Compound & Symmetry & Case & Functional & Remark & Result \\
\hline
V$_6$CrRu$_5$ & Immm & - & r2SCAN meta-GGA & - & volume 13.1 Å³/atom \\
Ca$_6$ZnGa & I4/mmm & neutral Ga-on-Zn antisite, cell size N$_{atoms}$ = 32 & HSE12s & - & density of states within about 0.4 eV of the Fermi level 0.630 states/eV per atom \\
TiNbMo2 & P4/mmm & Pb substituting for Mo, 1 in 16 & AM05 & doubtful: it includes the strain energy of another functional's geometry & substitution energy 0.52 eV \\
YScAuAg & F-43m & (110) slab, 7.4 Å slab & HSE06 hybrid DFT & doubtful: it includes the strain energy of another functional's geometry & surface energy 1.13 J/m2 \\
Pb$_4$CdS$_5$ & Immm & (100) slab, 8.2 Å slab & r2SCAN+SOC & doubtful: it includes the strain energy of another functional's geometry & surface energy 0.31 J/m2 \\
Sc3S2 & R-3c & - & GGA-PBEsol & - & bulk modulus 94 GPa \\
MgZn4 & C2/m & Ga substituting for Zn (site 1 of 2), 1 in 24 & GGA-PBEsol & - & substitution energy -0.13 eV \\
InGa$_2$BAs$_4$ & R3m & (11-20) slab, 5.9 Å slab & HSE06 hybrid DFT & - & calculated smallest direct gap 0.669 eV \\
PuOF & P4/nmm & substitutional N on the O site, substituted fraction x = 1/8 & LDA+U & - & net spin moment of the cell 39 μB; largest spin moment on one atom 4.285 μB \\
MgY$_2$Te$_4$ & C2/m & (110) slab, 12.2 Å slab & BEEF-vdW & doubtful: it includes the strain energy of another functional's geometry & surface energy 0.50 J/m2 \\
AlAs & - & neutral Al-on-As antisite, Al-rich limit, 54-atom supercell & PET-OMat-S+D3(BJ) (machine-learned potential) & - & defect formation energy 2.89 eV \\
Ba4Pd3 & I-43d & neutral Ba vacancy, 28-atom cell & r2SCAN+SOC & - & density of states within about 0.4 eV of the Fermi level 0.504 states/eV per atom \\
CaLaPd$_5$P$_2$ & P4/mmm & substitutional Sr on the Ca site, substituted fraction x = 1/4 & r2SCAN+SOC & doubtful: it includes the strain energy of another functional's geometry & substitution energy 0.64 eV \\
CrNiP & P-62m & - & HSE06 hybrid DFT & - & density of states within about 0.4 eV of the Fermi level 0.172 states/eV per atom; spin polarisation near the Fermi level 24.99 %; largest spin moment on one atom 3.305 μB \\
Nb$_4$CoRh$_3$ & Fmm2 & - & r2SCAN meta-GGA & - & mean distance from Co to its 12 nearest neighbours 2.783 Å \\
PtSi$_2$ & Fm-3m & substitutional Al on the Pt site, substituted fraction x = 1/16 & r2SCAN meta-GGA & - & lattice constant a 5.787 Å; mean distance from the doped site to its 8 nearest neighbours 2.554 Å; change in volume per atom 1.050 % \\
ZrTi$_2$Nb$_6$ & C2/m & (010) slab, 9.2 Å slab & GGA-PBEsol & - & density of states within about 0.2 eV of the Fermi level 1.440 states/eV per atom \\
InGa2As2Sb & Imm2 & (100) surface, 4.2 Å film & PBEsol+D3(BJ) & - & ionization energy 5.05 eV \\
LaZnAl & Pnma & (110) surface, 7.9 Å film & r2SCAN+SOC & - & work function 3.04 eV \\
In$_2$SnTeO$_8$ & Cmmm & (100) slab, 10.0 Å slab & GGA-PBEsol & - & surface energy 1.93 J/m2 \\
PdBiS & P213 & neutral Pd vacancy, 24-atom cell, from the pure elements & vdW-DF2 & doubtful: it includes the strain energy of another functional's geometry & defect formation energy 0.14 eV \\
Mg$_6$In$_2$Ga & P-62m & - & GGA-PBEsol & - & density of states within about 0.2 eV of the Fermi level 0.362 states/eV per atom \\
IrIn6Se2S & P1 & Br substituting for Se (5-fold site), 1 in 6 & HSE06 hybrid DFT & doubtful: the average over energy may be far from the value at the Fermi level itself, and can even change the other way & density of states within about 0.4 eV of the Fermi level 0.116 states/eV per atom \\
ordered Hf$_{0.25}$Zr$_{0.75}$S$_2$ & Cm & - & PET-OMAD-S+D3(BJ) (machine-learned potential) & - & bulk modulus 47 GPa \\
Ti$_3$Ru & P4/mmm & (110) slab, 6.4 Å slab & r2SCAN meta-GGA & - & mean distance to the nearest neighbour 2.604 Å; distance between the film's outermost nuclei 4.233 Å; shortest distance between two atoms 2.558 Å \\
half-Heusler ZrIrAs & F-43m & - & r2SCAN meta-GGA & - & lattice constant a 6.123 Å \\
epsilon-W$_2$C & - & - & DFT-LDA & - & density of states within about 0.4 eV of the Fermi level 0.558 states/eV per atom \\
CrSeI & P2$_1$/m & - & r2SCAN+rVV10 & doubtful & mean electron mass 1.46 m_e \\
Rh5Ge3 & - & (100) film, about 14 Å thick & optPBE-vdW & - & density of states within about 0.2 eV of the Fermi level 0.665 states/eV per atom \\
SnSb$_4$Se$_7$ & P-3m1 & substitutional Li on the Sn site, substituted fraction x = 1/4 & DFT-LDA & - & calculated gap between filled and empty levels 0.000 eV \\
ScRuRh2B & P4/mmm & neutral Ru vacancy, 30-atom cell, from the pure elements & PET-OMat-S (machine-learned potential) & - & defect formation energy 0.82 eV \\
KCl$_2$ & C2/m & (010) slab, 4.3 Å slab & HSE12 & - & calculated band gap 4.71 eV \\